{"compound": "CaHg₂", "space_group": "P6/mmm", "method": "r2SCAN", "density of states within about 0.2 eV of the Fermi energy [states/eV per atom]": 0.450, "avg. Fermi velocity vF [10⁵ m/s]": 6.496}